Simulation summary

1. CdThF₆ in Fm3̄m: r2SCAN mean atoms-in-molecules (AIM) basin volume for Cd 14.6 Å³, mean atoms-in-molecules (AIM) basin volume for Th 18.8 Å³, mean atoms-in-molecules (AIM) basin volume for F 18.0 Å³
2. Mg₈Ni₂In₃ in Cmmm: r2SCAN mean atoms-in-molecules (AIM) basin volume for Mg 8.4 Å³, mean atoms-in-molecules (AIM) basin volume for Ni 42.9 Å³, mean atoms-in-molecules (AIM) basin volume for In 40.6 Å³